Calculated properties

According to DFT-r2SCAN, La$_5$Pt$_2$Sb in No. 140 has a states at Fermi level with spin-orbit coupling of 0.84 per eV per atom.

According to DFT-r2SCAN, RhSn$_4$Y$_2$ in No. 38 has a states at Fermi level with spin-orbit coupling of 0.46 per eV per atom.